Simulation summary

Task: estimate the r2SCAN with HSE06 band edges result for a nitrogen-on-oxygen substitution in Sr3Ga2O6 in I4/mmm (8g position, fractional coordinates 0, 0.5, 0.08, growth environment where the defect forms most readily).
Answer: formation energy for E_F in the middle of the band gap 2.09 eV